DFT results

baddeleyite-type hafnium dioxide, silicon–vacancy defect pair (Si_Hf–V_O), O site type: 3 × Hf at mean 2.08 Å, spin polarization 0 μB at q = -2 and 1 μB at q = -3, metastable minimum used for q = -2 by DFT-HSE06 (remark: it has rearranged away from the named sites; one charge is never the lowest (negative U); such energies were too low in their lab check) -> E_opt (vertical), electron photoionization to the conduction band from charge -3 1.97 eV
baddeleyite (zirconium oxide), scandium substituting for zirconium (Sc_Zr), net spin moment: 1 μB for charge 0, 0 μB for charge -1 by HISS (remark: the same atoms are lower as another defect; the host also self-traps holes; such values missed their lab check) -> optical ionization energy (vertical) for hole detrapping from charge 0 2.64 eV